Simulation summary

Compound, Method, Remark, Result
amorphous 56.2In2O3–43.8MgO (mol%), r2SCAN+rVV10, a learned potential made the glass, mass per unit volume 6.060 g/cc; Young's modulus (Y) 112 GPa; average cation coordination number 5.36; bond length (mean) 2.125 Å; E_form -2.03 eV/atom
amorphous Ge34Se46Te20, r2SCAN+rVV10, a learned potential made the glass, mass per unit volume 4.604 g/cc; Young's modulus (Y) 18.9 GPa; average atomic coordination 2.67; bond length (mean) 2.463 Å; E_form -0.123 eV/atom
amorphous Zr0.46La0.21Si0.17Ba0.16O0.886N0.566, r2SCAN+rVV10, a learned potential made the glass, mass per unit volume 5.255 g/cc; Young's modulus (Y) 91.5 GPa; average cation coordination number 5.77; bond length (mean) 2.324 Å; E_form -2.70 eV/atom
amorphous Hf44La30Zr26 oxynitride with 50% N, r2SCAN+rVV10, a learned potential made the glass, mass per unit volume 7.569 g/cc; Young's modulus (Y) 124 GPa; average cation coordination number 5.81; bond length (mean) 2.265 Å; E_form -2.67 eV/atom
amorphous Sn38In32Si30 oxide, r2SCAN+rVV10, a learned potential made the glass, mass per unit volume 5.358 g/cc; Young's modulus (Y) 92.5 GPa; average cation coordination number 5.13; bond length (mean) 1.993 Å; E_form -2.11 eV/atom
amorphous Ga74Sn26 oxide, r2SCAN+rVV10, a learned potential made the glass, mass per unit volume 5.739 g/cc; Young's modulus (Y) 123 GPa; average cation coordination number 5.03; bond length (mean) 1.951 Å; E_form -1.92 eV/atom
amorphous Hf57Ti23W20 oxide, r2SCAN+rVV10, a learned potential made the glass, mass per unit volume 7.345 g/cc; Young's modulus (Y) 99.1 GPa; average cation coordination number 5.85; bond length (mean) 2.017 Å; E_form -3.24 eV/atom
amorphous Hf85Ti15 oxide, r2SCAN+rVV10, a learned potential made the glass, mass per unit volume 8.782 g/cc; Young's modulus (Y) 154 GPa; average cation coordination number 6.37; bond length (mean) 2.086 Å; E_form -3.68 eV/atom
amorphous Hf52Ba32Al16 oxide, r2SCAN+rVV10, a learned potential made the glass, mass per unit volume 6.909 g/cc; Young's modulus (Y) 89.6 GPa; average cation coordination number 6.08; bond length (mean) 2.325 Å; E_form -3.52 eV/atom
amorphous Ta60Hf31Al9 oxide, r2SCAN+rVV10, a learned potential made the glass, mass per unit volume 7.993 g/cc; Young's modulus (Y) 115 GPa; average cation coordination number 5.88; bond length (mean) 2.010 Å; E_form -3.24 eV/atom
Fe65B18Ta17 glass, r²SCAN, a learned potential made the glass, mass per unit volume 9.790 g/cc; average atomic coordination 12.1; bond length (mean) 2.553 Å; E_form 0.0324 eV/atom
amorphous Si67Ca33 oxynitride with 18% N, r2SCAN+rVV10, a learned potential made the glass, mass per unit volume 2.746 g/cc; Young's modulus (Y) 91.2 GPa; average cation coordination number 4.68; bond length (mean) 1.984 Å; E_form -2.76 eV/atom
amorphous Si0.66Al0.26Ba0.08O1.01N0.52, r2SCAN+rVV10, a learned potential made the glass, mass per unit volume 2.998 g/cc; Young's modulus (Y) 116 GPa; average cation coordination number 4.32; bond length (mean) 1.872 Å; E_form -2.34 eV/atom
amorphous 63.9Ta2O5–27.9HfO2–8.2SiO2 (mol%), r2SCAN+rVV10, a learned potential made the glass, mass per unit volume 7.822 g/cc; Young's modulus (Y) 107 GPa; average cation coordination number 5.82; bond length (mean) 1.987 Å; E_form -3.12 eV/atom
amorphous As17Ge5Se78, r2SCAN+rVV10, a learned potential made the glass, mass per unit volume 4.271 g/cc; Young's modulus (Y) 13.0 GPa; average atomic coordination 2.27; bond length (mean) 2.392 Å; E_form -0.0110 eV/atom
amorphous Zr0.58Y0.42O0.858N0.621, r2SCAN+rVV10, a learned potential made the glass, mass per unit volume 5.341 g/cc; Young's modulus (Y) 133 GPa; average cation coordination number 5.85; bond length (mean) 2.225 Å; E_form -2.84 eV/atom
amorphous 53.8La2O3–46.2HfO2 (mol%), r2SCAN+rVV10, a learned potential made the glass, mass per unit volume 7.109 g/cc; Young's modulus (Y) 91.9 GPa; average cation coordination number 6.54; bond length (mean) 2.371 Å; E_form -3.73 eV/atom
amorphous Hf45Ti24Zr23Al8 oxide, r2SCAN+rVV10, a learned potential made the glass, mass per unit volume 6.854 g/cc; Young's modulus (Y) 137 GPa; average cation coordination number 6.15; bond length (mean) 2.065 Å; E_form -3.57 eV/atom
Ni65P21Co8B6 glass, r²SCAN, a learned potential made the glass, mass per unit volume 7.846 g/cc; average atomic coordination 11.4; bond length (mean) 2.425 Å; E_form -0.287 eV/atom
amorphous Si62Sr32Al6 oxide, r2SCAN+rVV10, a learned potential made the glass, mass per unit volume 3.125 g/cc; Young's modulus (Y) 65.7 GPa; average cation coordination number 4.85; bond length (mean) 2.057 Å; E_form -3.13 eV/atom
amorphous 25.8La2O3–40.3TiO2–34HfO2 (mol%), r2SCAN+rVV10, a learned potential made the glass, mass per unit volume 6.377 g/cc; Young's modulus (Y) 99.8 GPa; average cation coordination number 6.41; bond length (mean) 2.248 Å; E_form -3.65 eV/atom
Co39B25Fe24Ti12 glass, r²SCAN, a learned potential made the glass, mass per unit volume 7.258 g/cc; average atomic coordination 12.1; bond length (mean) 2.442 Å; E_form -0.119 eV/atom
Co67Ta17P10Si6 glass, r²SCAN, a learned potential made the glass, mass per unit volume 10.43 g/cc; average atomic coordination 12.2; bond length (mean) 2.568 Å; E_form -0.146 eV/atom
amorphous As45Si20Te35, r2SCAN+rVV10, a learned potential made the glass, mass per unit volume 4.627 g/cc; Young's modulus (Y) 24.0 GPa; average atomic coordination 2.87; bond length (mean) 2.517 Å; E_form 0.0656 eV/atom
amorphous Ge20Se80, r2SCAN+rVV10, a learned potential made the glass, mass per unit volume 4.139 g/cc; Young's modulus (Y) 12.5 GPa; average atomic coordination 2.40; bond length (mean) 2.374 Å; E_form -0.0954 eV/atom
amorphous Si77Y23 oxynitride with 67% N, r2SCAN+rVV10, a learned potential made the glass, mass per unit volume 3.523 g/cc; Young's modulus (Y) 161 GPa; average cation coordination number 4.51; bond length (mean) 1.924 Å; E_form -1.86 eV/atom
amorphous Zr54La46 oxide, r2SCAN+rVV10, a learned potential made the glass, mass per unit volume 5.823 g/cc; Young's modulus (Y) 100 GPa; average cation coordination number 6.55; bond length (mean) 2.301 Å; E_form -3.72 eV/atom
amorphous 58.7In2O3–41.3ZnO (mol%), r2SCAN+rVV10, a learned potential made the glass, mass per unit volume 6.607 g/cc; Young's modulus (Y) 103 GPa; average cation coordination number 5.24; bond length (mean) 2.125 Å; E_form -1.72 eV/atom
amorphous 70.1SiO2–19.5Li2O–10.4Al2O3 (mol%), r2SCAN+rVV10, a learned potential made the glass, mass per unit volume 2.393 g/cc; Young's modulus (Y) 72.6 GPa; average cation coordination number 3.92; bond length (mean) 1.754 Å; E_form -2.92 eV/atom
amorphous As22Ge14Se64, r2SCAN+rVV10, a learned potential made the glass, mass per unit volume 4.233 g/cc; Young's modulus (Y) 13.8 GPa; average atomic coordination 2.50; bond length (mean) 2.404 Å; E_form -0.111 eV/atom
amorphous 31.6B2O3–48.7SiO2–19.7GeO2 (mol%), r2SCAN+rVV10, a learned potential made the glass, mass per unit volume 2.298 g/cc; Young's modulus (Y) 37.4 GPa; average cation coordination number 3.52; bond length (mean) 1.539 Å; E_form -2.56 eV/atom
amorphous Hf64La18Y11Al7 oxide, r2SCAN+rVV10, a learned potential made the glass, mass per unit volume 7.965 g/cc; Young's modulus (Y) 121 GPa; average cation coordination number 6.36; bond length (mean) 2.189 Å; E_form -3.73 eV/atom